Computed values

According to ωB97M-V//r²SCAN+rVV10, bis(ethylcyclopentadienyl)ruthenium adsorbed on a full inhibitor layer of HCOOH (bound by HCOOH + OH* → CHO2* + H2O; 1.4 per nm²) on methylated amorphous SiO$_2$ with 2.8 Si-CH$_3$/nm² and 1.4 OH/nm² (model of SiOCH) (1.45 nm² surface unit cell) (remark: not checked against measurements; one patch of a glass that a learned potential made; the slab may have a lower form) has a molecular E$_{ads}$, negative for exothermic adsorption of -0.77 eV.

At the rev-vdW-DF2//r²SCAN+rVV10 level, trichloro(cyclopentadienyl)hafnium adsorbed on OH-terminated amorphous HfO$_2$ (6.7 OH nm⁻²) (1.19 nm² surface unit cell) (remark: not checked against measurements; one patch of a glass that a learned potential made) shows a molecular E$_{ads}$, negative for exothermic adsorption of -1.95 eV.

According to optB88-vdW//r²SCAN+rVV10, tris(dimethylamino)silane adsorbed on a full inhibitor layer of (dimethylamino)trimethylsilane (bound by SiMe3(NMe2) → SiC5H14N* + ½ H2; 1.9 per nm²) on clean (0001) surface of ruthenium (1.57 nm² surface unit cell) (remark: not checked against measurements) has a molecular E$_{ads}$, negative for exothermic adsorption of -0.71 eV.

At the optB88-vdW//r²SCAN+rVV10 level, tetrakis(tert-butoxo)hafnium adsorbed on a full inhibitor layer of butanal (bound by butanal → C4H7O* + ½ H2; 4.0 per nm²), less one molecule per cell, on clean (110) surface of tungsten (1.48 nm² surface unit cell) (remark: not checked against measurements) shows a molecular E$_{ads}$, negative for exothermic adsorption of -1.45 eV.

According to r²SCAN+rVV10, tricarbonyl(trimethylenemethane)ruthenium adsorbed on a full inhibitor layer of CF3COOH (bound by CF3COOH → C2O2F3* + ½ H2; 6.1 per nm²), less one molecule per cell, on clean (111) surface of copper (1.48 nm² surface unit cell) (remark: not checked against measurements) has a molecular E$_{ads}$, negative for exothermic adsorption of -0.67 eV.

According to ωB97M-V//r²SCAN+rVV10, (dimethylamino)trimethylsilane adsorbed on β-phase Si$_3$N$_4$ (0001) facet with areal densities [Cl] = 6.0 nm⁻² and [NH] = 6.0 nm⁻² (1.50 nm² surface unit cell) (remark: not checked against measurements) has a molecular E$_{ads}$, negative for exothermic adsorption of -0.47 eV.

At the optB88-vdW//r²SCAN+rVV10 level, bis(ethylbenzene)molybdenum adsorbed on a full inhibitor layer of aniline (bound by aniline + OH* → C6H6N* + H2O; 4.5 per nm²), less one molecule per cell, on amorphous Al2O3 with 7.2 OH per nm² (1.11 nm² cell) (remark: not checked against measurements; one patch of a glass that a learned potential made; the slab has a lower form) shows a molecular E$_{ads}$, negative for exothermic adsorption of -1.17 eV.

According to r²SCAN+rVV10, tetrakis(dimethylamido)hafnium adsorbed on a full inhibitor layer of 3-hexyne (bound by hexyne → C6H9* + ½ H2; 2.8 per nm²), less one molecule per cell, on bare (100) face of TiN (1.78 nm² surface unit cell) (remark: not checked against measurements; its electronic state is in doubt) has a molecular E$_{ads}$, negative for exothermic adsorption of -1.05 eV.

At the optB88-vdW//r²SCAN+rVV10 level, (tert-butylimido)tris(dimethylamido)tantalum adsorbed on bare Mo(110) (1.12 nm² cell) (remark: not checked against measurements) shows a molecular E$_{ads}$, negative for exothermic adsorption of -3.70 eV.